Simulation summary

LuAlO₃ [Imma, No. 74], neutral point defect Liᵢ, periodic cell with 40 atoms / optB88-vdW / cell spin magnetic moment 1 Bohr magnetons / maximum local spin moment 0.224 Bohr magnetons
SrMo6PS7 [P1], middle pair / r2SCAN+D3(BJ)+SOC (remark: doubtful: the cells may differ in a second way, such as a distortion that only some of them made, so their differences needn't come from the stated change) / density of states N(E) averaged over approximately E_F ± 0.4 eV 0.437 states/eV per atom
WMoRu4Ir2 [Amm2] / vdW-DF-cx / density of states N(E) averaged over approximately E_F ± 0.4 eV 0.727 states/eV per atom
Fe₂Pd₃Au (110) surface [P4/mmm, No. 123], 3.9 Å thin film / DFT (PBEsol) / total magnetic moment per atom 1.23 μB/atom
Mg₂Pt₉Ag [P4/mmm, No. 123], point defect Sn_Mg, 1 out of 8 / HSE06 hybrid DFT / density of states N(E) averaged over approximately E_F ± 0.4 eV 0.620 states/eV per atom
Au₃Ag₇Al [P3, No. 143], neutral point defect V_Ag (next to 9 Ag and 3 Au), 33-atom cell, chemical potentials of the pure elements / SevenNet-0 (machine-learned potential) / ΔE_f 0.72 eV
Pd₄Bi₃ [I4/mmm, No. 139] / HSE03 / calculated VBM–CBM gap 0.00 eV
perovskite InCrO₃ (001) surface, 5.2 Å thin film / r2SCAN meta-GGA (remark: not the ground state) / surface energy 1.68 J/m^2